- gaseous B(SiH3)3⁻, doublet, anion of: tris(silyl)borane: ωB97X-D3(BJ) zero-point energy 2.097 eV